Calculated properties

When SrNiAuAg [R3m] is calculated with r²SCAN, the calculated energy band gap is 0.0 eV. When Si0.70Ge0.30 (alloy, amorphous) is measured, the optical gap is 1.5 eV (film, hydrogenated amorphous alloy). We ran sX-LDA on Ge3Si7 [No. 44] and found that its calculated energy band gap is 0.6 eV. We ran BLYP on In4Bi3P [No. 215] and found that its enthalpy of mixing ΔH_mix from the F-43m end members InP and InBi is 49.06 meV per atom. We ran M08-SO on Ba3SrNb2O9 [No. 164] (+2.4% biaxial strain in the (0001) plane, other dimensions held) and found that its calculated minimum direct band gap is 7.318 eV. We ran GGA-PBEsol on TiNi2P2 [No. 164] (remark: doubtful: the average over energy may be far from the value at the Fermi level itself, and can even change the other way) and found that its DOS near E_F (about ±0.2 eV) is 0.790 states/eV per atom. We ran rVV10 on SnGeSeTe [No. 11] and found that its calculated energy band gap is 0.5 eV. We ran GGA-PBEsol on InAl3B2P6 [No. 156] and found that its elastic stiffness constant C44 is 37.64 GPa, its ν_VRH is 0.288, its estimated Vickers hardness (empirical correlation) is 6.879 GPa, its v_L (polycrystal) is 7.033 km/s, its v_t (polycrystal) is 3.838 km/s and its Debye temperature Θ_D from the average sound velocity is 485.9 K. We ran GGA-PBEsol on W2Nb [Cmmm] and found that its resistivity ρ at 300 K is 4 μΩ-cm.